| Crystal | Space group | Theory | Conduction-band effective mass [mₑ] |
|---|---|---|---|
| LiZn2Mn3O8 | C2/m | r²SCAN+U | 0.69 |